Simulation summary

a-InGaZnO$_4$ (cooling rate 3 K/ps), Ga atom (bonded to 4 O; 2.66 Å from the defect) at interstitial H (charge -1; as a hydroxyl; nearest metals Ga at 2.2 Å, In at 2.5 Å, Zn at 2.6 Å, Ga at 2.7 Å and Ga at 2.8 Å); DFT (r2SCAN) (remark: such values missed their lab check; a learned potential made the glass; it may ionize in a larger cell; metals trap two of the electrons, and in HSE06 such forms are almost never as stable as charge +1; includes a lasting rearrangement of the glass); quadrupole coupling C_Q of ⁷¹Ga: 12.6 MHz; field-gradient asymmetry η: 0.29